Simulation summary

A two-dimensional crystal of B1 Be2 H3 O5 (P1, No. 1) (1 ML) was studied in HSE06+D3(BJ) (remark: doubtful), where its CBM depth below vacuum equals 0.72 eV.

Within SG4, the (010) surface of CoPS (P21/c) (13.4 Å film) is found to have a CBM depth below vacuum of 4.81 eV.

Within PBEsol, Br3 Ca1 Cs1(100) (Cmcm, No. 63) (8.6-Å-thick slab) is found to have a CBM depth below vacuum of 2.30 eV.

The (110) surface of Sc2InAlN4 (P4/mmm) (11.1 Å film) was studied in LDA, where its CBM depth below vacuum equals 3.82 eV.